Calculated properties

Formula; Symmetry; Case; Functional; Remark; Result
Al5InN6; #10; -; DFT (PBEsol); -; directionally averaged hole effective mass (harmonic mean) 0.874 m0
MnFe2Ni2; #107; +1% uniaxial strain along [001]; DFT (PBE); doubtful; magnetic moment 0.66 μB per atom
HfMoCN; #156; -; r2SCAN meta-GGA; -; "DOS within ~0.2 eV of EF 0.342 states/eV per atom; Fermi velocity averaged over the Fermi surface 4.006 10⁵ m/s"
CSi3; R3m; -; SCAN; -; "DOS within ~0.2 eV of EF 0.160 states/eV per atom; Fermi velocity averaged over the Fermi surface 6.498 10⁵ m/s"
YInF6; P4/mmm; +1.5% biaxial strain in the (110) plane; r2SCAN meta-GGA; -; (110) out-of-plane strain -1.461 %
RuCuTi2; P4/mmm; -; DFT (PBEsol); -; min. optical phonon freq. at Γ (imag. as negative) 146.4 1/cm
rock-salt InN; Fm-3m; started as rocksalt; GFN1-xTB (tight binding); -; total energy per atom referenced to the zinc-blende (B3) structure 134.1 meV/atom
Si3Ge2C3; #35; +1.5% biaxial strain in the (001) plane; HSE06 hybrid DFT; -; computed smallest direct gap 0.490 eV
Ge2PBr; -; 2D sheet, +2% biaxial strain in its plane; PBE+D2; -; CBM depth below vacuum 4.42 eV
In3Al2GaSe4Te2; -; sheet, +0.75% uniaxial strain along a shortest lattice vector; PBE0@PBE; -; computed band gap 3.02 eV
GeBi2Se2Te2; #119; -; SCAN; doubtful: it includes the strain energy of another functional's geometry; formation energy per atom -0.05 eV atom⁻¹
RbBe2BO3F2; R32; on the lattice of KBe2BO3F2; DFT (PBEsol); -; total (electronic + ionic) dielectric constant 4.9